C₅Nb₂Si₃ (P3m1), N_{C} center (site 3 of 5), site fraction 1/20 by BEEF-vdW -> ΔE_sub -1.7 eV
NbMoCN (P-6m2), Ti substituting for Mo, 1 in 8 by r²SCAN -> ΔE_sub -1.7 eV
VWTaC3 (P3m1), Cr substituting for V, 1 in 4 by LDA (remark: doubtful: it includes the strain energy of another functional's geometry) -> ΔE_sub 1.6 eV
TaIr (Pmma), Au substituting for Ir (site 1 of 2), 1 in 12 by HSE06 -> ΔE_sub 1.6 eV